Computed values

PET-OMat-S (machine-learned potential) run on Ti2AgIn (space group P4mm), +1% uniaxial strain along [100] finished: lowest Γ-point phonon frequency excluding acoustic modes (imaginary reported as negative) = 109.2 cm-1
DFT (PBEsol) run on InGaAs2 (space group P3m1), -1.5% biaxial strain in the (0001) plane finished: lowest Γ-point phonon frequency excluding acoustic modes (imaginary reported as negative) = 41.80 cm-1
DFT (PBEsol) run on CdHgSSe (space group R3m, No. 160), biaxially strained by -3% in the (0001) plane, cell otherwise fixed finished: lowest Γ-point phonon frequency excluding acoustic modes (imaginary reported as negative) = 19.33 cm-1
PBE+D3(BJ) run on S4SnZr (space group P-3m1, No. 164) finished: lowest Γ-point phonon frequency excluding acoustic modes (imaginary reported as negative) = 28.52 cm-1, mean clamped-ion dielectric constant = 8.923, n_∞ (orientational average) = 2.987